Calculations on the (11-20) surface of HgGa4Sb4Te in R3m (ending in HgGa4Sb4Te over HgGa4Sb4Te, from the bulk band edges) with r²SCAN+rVV10 yield an EA of 4.45 eV.

With r²SCAN+U, we obtain for a (001)-oriented surface of AgNiF₃ in Cmcm (terminated by half a layer of AgF, with F beneath, from the bulk band edges) an EA of 4.70 eV.

With hybrid DFT (HSE06), we obtain for the (001) surface of Ba2BiO4 in P1 (ending in O over O, 2 Ba and O, from the bulk band edges) an EA of 2.10 eV.

With hybrid DFT (HSE06), we obtain for a (001)-oriented surface of C₂₄H₂₈Nd₂O₂₆ in P1̄ (O-terminated, with H and HO beneath, from the bulk band edges) (remark: 4f levels left out) an EA of 3.03 eV.

Calculations on the (11-1) surface of C12H10MgO5S in C2/c (ending in H (out of CH3) over H, half a plane of H, C, O, CO, CH2 (out of CH3) and MgH3, from the bulk band edges) with hybrid DFT (HSE06) yield an EA of 1.42 eV.

Calculations on the (010) surface of Na2TiCl4 in Pbam (ending in Na over Cl, from the bulk band edges) with r²SCAN+U yield an EA of 2.38 eV.

Calculations on a (101̄)-oriented surface of Sn₅Se₄ in P2₁/c (Se-terminated, with Sn, Sn and Sn beneath, from the bulk band edges) with hybrid DFT (HSE06) yield an EA of 4.46 eV.

With hybrid DFT (HSE06), we obtain for a (001)-oriented surface of B₂S₂O₉ in C2 (O-terminated, with SO beneath, from the bulk band edges) an EA of 1.68 eV.